First-principles data

Q: What does r2SCAN+rVV10 give for a free-standing (111) slab of polar orthorhombic (Pca21) ZrO$_{2}$ with 5 cation layers (polar axis: c, surface substitution: one O by 2 F, substitutions per face: 2, cell area: 46 Å²) (remark: not checked against measurements; it may have no barrier to the lower form; only metastable)?
A: The vacuum level offset ΔE$_{vac}$ (positive polar face minus negative polar face) is -1.30 eV and the Δ(E$_{vac}$ − E$_{VBM}$) relative to the bare film (bulk VBM, mean of the two faces) is 1.46 eV.

Task: estimate the HSE06 on r2SCAN+rVV10 geometries result for a free-standing (011) slab of polar orthorhombic (Pca21) Hf$_{0.5}$Zr$_{0.5}$O$_{2}$ with 6 cation layers (c-axis polarization, alternating hafnium and zirconium planes, uptake of 1 OH⁻ per 37 Å² on the positive face and as many H⁺ on the negative face) (remark: not checked against measurements; sensitive to the arrangement of H).
Answer: vacuum level offset ΔE$_{vac}$ (positive polar face minus negative polar face) 1.25 eV and Δ(E$_{vac}$ − E$_{VBM}$) relative to the bare film (bulk VBM, mean of the two faces) -0.13 eV

Task: estimate the PBEsol on r2SCAN+rVV10 geometries result for a free-standing (101) slab of polar orthorhombic (Pca21) HfO$_{2}$ with 8 cation layers (c as the polar axis, 3 surface oxygen exchanged one-for-one for NH on each side per 36 Å² cell) (remark: not checked against measurements; it may have no barrier to the lower form; sensitive to the arrangement of H; only metastable).
Answer: vacuum level offset ΔE$_{vac}$ (positive polar face minus negative polar face) -1.67 eV